Calculated properties

[PBEsol] D0c AlPt3, Ni replacing Al, 12.5% Ni doping: density of states within about 0.4 eV of the Fermi energy = 0.800 states/eV per atom
[PBEsol] ZnPd2Sc3, film, in (110) orientation,, roughly 9 Å in thickness, outermost Pd sites occupied by Cu: work function φ = 3.58 eV
[HISS] CaCoF4 [I41/a], (101) surface, 9.4 Å film: largest single-site spin moment (m_max) = 2.726 μ_B
[MS-B86bl] γ2-Mn5Al8 [R3m] (remark: doubtful: it includes the strain energy of another functional's geometry): formation energy per atom = -0.13 eV/atom [experiment: formation enthalpy -40.8 kcal/mol (298 K)]
[HSE06] Ba3SiI2 [Fddd], (010) surface, 3.5 Å film: mean nearest-neighbour (NN) spacing = 3.251 Å, height difference between the highest and lowest nuclei in the film = 0.006 Å, minimum nearest-neighbour distance = 3.025 Å
[PBEsol] Ti4NbVSi4 [P4/m]: density of states within about 0.4 eV of the Fermi energy = 0.560 states/eV per atom, mixing energy relative to Ti2NbSi2 and Ti2VSi2 in the P4/mbm structure = 6.554 meV/atom
[HSE06+D3(BJ)] CuI2O6 [P21/m]: calculated E_gap (HOMO-LUMO) = 3.473 eV, largest single-site spin moment (m_max) = 0.781 μ_B
[SCAN+rVV10] orthorhombic elemental iodine [No. 63], Se substitutional (site 2 of 2), on 1 of 32 sublattice sites: calculated max. energy gap near EF = 1.046 eV, calculated E_gap (HOMO-LUMO) = 0.193 eV [experiment: undoped I (Cmce): band gap 1.25 eV (bulk crystalline iodine)]
[HSE06] monoclinic YSeO3F(001) surface [No. 14], 7.0-Å-thick slab: IP = 7.43 eV
[HSE06] Rb2AgTaS4 [Fddd], (010) surface, 13.5 Å film: calculated band gap = 3.00 eV
[r²SCANh] triclinic Sb2SnSe5 [No. 1], neutral Sb monovacancy (site 1 of 2), simulation box of 32 atoms: calculated E_gap (HOMO-LUMO) = 1.151 eV, net magnetic moment of the simulation cell (spin only) = 1 μ_B, largest single-site spin moment (m_max) = 0.322 μ_B
[PBEsol] Ti3WIr2, (110) film, about 9 Å thick ({110} on the underlying cubic axes), with Ni for the outermost Ir: work function φ = 4.35 eV